First-principles data

formula	space group	theory	conduction-band effective mass [m_0]
Ra₃Tc₂O₇	I4/mmm	r²SCAN	0.37